We ran DFT-r2SCAN on a neutral antimony-on-nickel antisite defect (Sb_Ni) (next to 8 Ni and 4 Sb) in tetragonal Ni6InSb [P4/mmm, #123] (32-atom cell, μi = μi(pure element)) and found that its formation energy is 2.93 eV.